Computed values

According to PET-OMat-S (machine-learned potential), CuAuMn (space group I4mm, No. 107) has an elastic constant C44 of 71.83 GPa and a Poisson's ratio (Hill average) of 0.382.

At the PET-OMat-S (machine-learned potential) level, Sn3Au3CuAg (space group P3m1, No. 156) shows an elastic constant C44 of 25.84 GPa and a Poisson's ratio (Hill average) of 0.404.

At the SevenNet-0 (machine-learned potential) level, Sc2TlRbTe4 (space group P-6m2, No. 187) shows an elastic constant C44 of 11.66 GPa, a Poisson's ratio (Hill average) of 0.306, a longitudinal speed of sound in a polycrystal of 2.781 km/s, a transverse speed of sound in a polycrystal of 1.470 km/s and an elastic Debye temperature of 151.7 K.

At the PET-MAD-S 1.6 (machine-learned potential) level, NaCsPo (space group P4/nmm, No. 129) shows an elastic constant C44 of 6.09 GPa, a Poisson's ratio (Hill average) of 0.279, a longitudinal speed of sound in a polycrystal of 2.157 km/s, a transverse speed of sound in a polycrystal of 1.194 km/s and an elastic Debye temperature of 113.5 K.

According to DFT-PBEsol, Mn3Se4 (space group Fd-3m, No. 227) (lattice parameters set to Ni3Se4 values) has an elastic constant C44 of 18.29 GPa, a largest spin moment on one atom of 3.042 μB, a Poisson's ratio (Hill average) of 0.409, a longitudinal speed of sound in a polycrystal of 4.306 km/s, a transverse speed of sound in a polycrystal of 1.689 km/s and an elastic Debye temperature of 221.7 K.

According to PET-OMat-S (machine-learned potential), GaRh5As (space group P4/mmm, No. 123) has an elastic constant C44 of 91.92 GPa, a Poisson's ratio (Hill average) of 0.331, a longitudinal speed of sound in a polycrystal of 5.301 km/s, a transverse speed of sound in a polycrystal of 2.663 km/s and an elastic Debye temperature of 361.1 K.

According to MACE-MPA-0 (machine-learned potential), Mo3Zr3Ge2Si (space group P-62m, No. 189) has an elastic constant C44 of 93.61 GPa, a Poisson's ratio (Hill average) of 0.292, a longitudinal speed of sound in a polycrystal of 6.247 km/s, a transverse speed of sound in a polycrystal of 3.388 km/s and an elastic Debye temperature of 435.7 K.

According to PET-OMat-S (machine-learned potential), CoNiCaC2 (space group I-4m2, No. 119) has an elastic constant C44 of 24.40 GPa, a Poisson's ratio (Hill average) of 0.295, a longitudinal speed of sound in a polycrystal of 6.063 km/s, a transverse speed of sound in a polycrystal of 3.271 km/s and an elastic Debye temperature of 479.6 K.

At the SevenNet-l3i5 (machine-learned potential) level, AgYO2 (space group R-3m, No. 166) shows an elastic constant C44 of 10.02 GPa and a Poisson's ratio (Hill average) of 0.376.

According to SevenNet-0 (machine-learned potential), InBiSe2 (space group R-3m, No. 166) has an elastic constant C44 of 14.01 GPa, a Poisson's ratio (Hill average) of 0.312, a longitudinal speed of sound in a polycrystal of 2.551 km/s, a transverse speed of sound in a polycrystal of 1.333 km/s and an elastic Debye temperature of 142.1 K.

At the MACE-MPA-0 (machine-learned potential) level, Zn2Ag2Sr3Sb4 (space group P-3m1, No. 164) shows an elastic constant C44 of 20.65 GPa, a Poisson's ratio (Hill average) of 0.267, a longitudinal speed of sound in a polycrystal of 3.394 km/s, a transverse speed of sound in a polycrystal of 1.914 km/s and an elastic Debye temperature of 207.9 K.

According to PET-OMat-S (machine-learned potential), KCuH3 (space group P63/mmc) has an elastic constant C44 of 9.08 GPa, a Poisson's ratio (Hill average) of 0.254, a longitudinal speed of sound in a polycrystal of 4.402 km/s, a transverse speed of sound in a polycrystal of 2.526 km/s and an elastic Debye temperature of 354.9 K.